DFT results

formula	symmetry	theory	remark	net spin moment [μB per atom]
ψ-Au3In2	-	r2SCAN+rVV10	-	0.00
NdRhSi3	I4mm, #107	r2SCAN	4f moments left out	0.00
Bi2Zn5Si4F36	P-3, #147	HSE06+D3	-	0.00
ZnAl8As9	Imm2, #44	r2SCAN	-	0.00